DFT results

A thin (001)-oriented layer of Ba₄PtP (thickness ≈ 10 Å, indices referred to the ordered cell, Rh substituted for the outermost Pt) was studied in HSEsol, where its electronic DOS in a window of about ±0.2 eV centered on the Fermi energy equals 0.343 states/eV per atom, its spin polarization P close to the Fermi level equals 13.96 % and its max. atomic spin moment ms equals 0.022 μB.
A thin (101̄0)-oriented layer of ScRuIn (~11 Å thick, indexed on the ordered crystal's axes) was studied in HSE06, where its computed band gap equals 0.00 eV.
Within GGA-PBEsol, monoclinic MgAu₈Al₂(100) surface in C2/m, no. 12 (13.8 Å thick) is found to have a vacuum work function of 4.64 eV.
Within GGA-PBEsol, tetragonal VCr₄Al(101) surface in P4/mmm, no. 123 (5.5 Å thick) is found to have a γ_surf of 3.07 J m⁻².
rhombohedral Cr₃Mo₃Ge₂ in R32, no. 155 was studied in r²SCAN, where its electronic DOS in a window of about ±0.4 eV centered on the Fermi energy equals 0.656 states/eV per atom.
The (10-10) surface of Sc3RhAl3Si2 in P-62m (5.7 Å film) was studied in GGA-PBEsol, where its electronic DOS in a window of about ±0.2 eV centered on the Fermi energy equals 0.540 states/eV per atom.
Within vdW-DF, orthorhombic MgHgS₂(010) surface in Pmc2₁, no. 26 (14.0 Å thick) is found to have an electron affinity (EA) of 4.25 eV.
Within r²SCAN, tetragonal MgSc₂Sn₂(100) surface in P4/mbm, no. 127 (3.7 Å thick) is found to have a γ_surf of 1.19 J m⁻².